{"formula": "(10-10) CaCu2Si surface", "sg": "R-3m", "case": "slab thickness = 7.1 Å", "xc": "SCAN+rVV10", "remark": "doubtful: it includes the strain energy of another functional's geometry", "E_surf [J m⁻²]": 1.52}
{"formula": "(110) Sr4O3F2 surface", "sg": "C2/m", "case": "slab thickness = 10.2 Å", "xc": "r²SCAN", "E_surf [J m⁻²]": 1.22}
{"formula": "(110) SrSiAs2 surface", "sg": "I-42d", "case": "slab thickness = 10.1 Å", "xc": "PET-OMAD-S (machine-learned potential)", "E_surf [J m⁻²]": 0.55}
{"formula": "IrF4", "sg": "Fdd2", "case": "(010) surface, 16.7 Å film", "xc": "r²SCAN", "E_surf [J m⁻²]": 0.68}
{"formula": "(10-10) Sc4Ni2ZnGa surface", "sg": "R-3m", "case": "slab thickness = 5.3 Å", "xc": "GGA-PBEsol", "E_surf [J m⁻²]": 1.57}
{"formula": "Cu2InAlS2Se2", "sg": "C2", "case": "(100) surface, 11.0 Å film", "xc": "r2SCAN+SOC", "remark": "doubtful: it includes the strain energy of another functional's geometry", "E_surf [J m⁻²]": 0.94}
{"formula": "(11-20) Bi2AsS surface", "sg": "R-3m", "case": "slab thickness = 6.0 Å", "xc": "PET-OMat-S (machine-learned potential)", "E_surf [J m⁻²]": 0.47}
{"formula": "RhCu4Al5", "sg": "P4/m", "case": "(101) surface, 10.9 Å film", "xc": "r²SCAN", "E_surf [J m⁻²]": 1.63}
{"formula": "(100) Ti2Pt surface", "sg": "I4/mmm", "case": "slab thickness = 9.4 Å", "xc": "GGA-PBEsol", "E_surf [J m⁻²]": 2.46}
{"formula": "(11-20) Rb2NaIrBr6 surface", "sg": "P-3m1", "case": "slab thickness = 11.0 Å", "xc": "GGA-PBEsol", "E_surf [J m⁻²]": 0.13}
{"formula": "Ru4NiSi5", "sg": "C2/m", "case": "(100) surface, 11.7 Å film", "xc": "HISS", "remark": "doubtful: it includes the strain energy of another functional's geometry", "E_surf [J m⁻²]": 1.70}
{"formula": "(010) Cu2HgSiSSe3 surface", "sg": "Cm", "case": "slab thickness = 8.0 Å", "xc": "r2SCAN+D3(BJ)+SOC", "remark": "doubtful: it includes the strain energy of another functional's geometry", "E_surf [J m⁻²]": 0.61}
{"formula": "Ir2Rh7", "sg": "P-31m", "case": "(11-20) surface, 9.3 Å film", "xc": "GGA-PBEsol", "E_surf [J m⁻²]": 2.85}
{"formula": "(001) YbNi4P2 surface", "sg": "P42/mnm", "case": "slab thickness = 7.1 Å", "xc": "GGA-PBEsol", "E_surf [J m⁻²]": 2.09}
{"formula": "(110) MoRu2Al surface", "sg": "P4/mmm", "case": "slab thickness = 4.2 Å", "xc": "HSE", "remark": "doubtful: it includes the strain energy of another functional's geometry", "E_surf [J m⁻²]": 2.64}
{"formula": "(11-20) Ti3Ru4Zn surface", "sg": "R-3m", "case": "slab thickness = 4.3 Å", "xc": "GGA-PBEsol", "E_surf [J m⁻²]": 2.55}
{"formula": "(110) Ti4Ru5Sn surface", "sg": "P4/mmm", "case": "slab thickness = 8.7 Å", "xc": "HSE", "remark": "doubtful: it includes the strain energy of another functional's geometry", "E_surf [J m⁻²]": 2.54}
{"formula": "Hf2FePtSb2", "sg": "I-42d", "case": "(110) surface, 10.9 Å film", "xc": "HSE", "remark": "doubtful: it includes the strain energy of another functional's geometry", "E_surf [J m⁻²]": 1.78}
{"formula": "CaCoNi2Ga4", "sg": "R-3m", "case": "(11-20) surface, 10.0 Å film", "xc": "GGA-PBEsol", "E_surf [J m⁻²]": 1.36}
{"formula": "CaLa3Pt2", "sg": "Pmc21", "case": "(110) surface, 4.3 Å film", "xc": "vdW-DF-cx", "remark": "doubtful: it includes the strain energy of another functional's geometry", "E_surf [J m⁻²]": 1.09}
{"formula": "(100) La2RuZn4 surface", "sg": "P4/nmm", "case": "slab thickness = 10.6 Å", "xc": "optPBE-vdW", "remark": "doubtful: it includes the strain energy of another functional's geometry", "E_surf [J m⁻²]": 1.01}
{"formula": "(11-20) BaMgAuAg surface", "sg": "R3m", "case": "slab thickness = 9.5 Å", "xc": "optB86b-vdW", "remark": "doubtful: it includes the strain energy of another functional's geometry", "E_surf [J m⁻²]": 0.76}
{"formula": "(10-10) NiSn3 surface", "sg": "P63/m", "case": "slab thickness = 12.2 Å", "xc": "HSE", "remark": "doubtful: it includes the strain energy of another functional's geometry", "E_surf [J m⁻²]": 0.41}
{"formula": "(001) TaNiB surface", "sg": "Cmcm", "case": "slab thickness = 9.1 Å", "xc": "r²SCAN", "E_surf [J m⁻²]": 3.27}